Calculated properties

Ba2Pr3As4Br in R-3m by r2SCAN+rVV10 -> volume 31.4 Å³ per atom
lithium niobate in P6_3, #173 by hybrid DFT (HSE06) -> electronic permittivity 4.71, lowest optical vibration at Γ 211 cm⁻¹, highest vibration at Γ, with the longitudinal shift 879 cm⁻¹; vs experiment: LiNbO3 (R3c): electronic permittivity 4.5 (single crystal, at 1060 nm, square of refractive index at 1.06 um)